Q: What does PBEsol give for Sc2OSeF2 [R-3m]?
A: The volume per atom is 13.0 Å³/atom.

Q: What does r²SCAN give for CaMg2As2 [P-3m1]?
A: The computed smallest valence-to-conduction band gap at the same k-point is 2.333 eV.

Q: What does LDA give for Ba3SrTa2Se9 [P-3m1] (remark: doubtful: it includes the strain energy of another functional's geometry)?
A: The formation enthalpy is -1.30 eV/atom.

Task: estimate the r²SCAN result for BiSc3In2N6 [P3m1].
Answer: volume per atom 12.7 Å³/atom